First-principles data

We ran HSE06 on r2SCAN geometries on an H atom (of a hydroxyl; nearest O at 0.965 and 2.89 Å; its O has Ga at 1.96 Å (which has 5 O), Zn at 2.15 Å (5 O), In at 2.63 Å (4 O)) at interstitial H (charge -1; as a hydroxyl; nearest metals Ga at 2.5 Å, Zn at 2.7 Å, In at 3.0 Å, In at 3.2 Å and Zn at 3.6 Å) in InGaZnO4 (amorphous) (remark: such values missed their lab check, which had only other elements; a learned potential made the glass; metals trap two of the electrons, and in HSE06 such forms are almost never as stable as charge +1; includes a lasting rearrangement of the glass) and found that its nuclear quadrupole coupling constant C_Q of ²H is 0.308 MHz and its asymmetry parameter η of the electric field gradient tensor is 0.03.